Q: What does r2SCAN+rVV10 give for a surface F atom (bonded to Al; 1.0 Å above the adsorbate-free surface's top heavy atom) beside intact adsorbed BF3 on amorphous Al<sub>2</sub>O<sub>3</sub> with a surface fluorine density of 7.2 nm⁻² (coverage 0.90 per nm²) (remark: one small patch, and a learned potential made the glass; the surface is metastable, as it has a lower form; a bond of the surface opens)?
A: The bond length F-Al is 1.64 Å.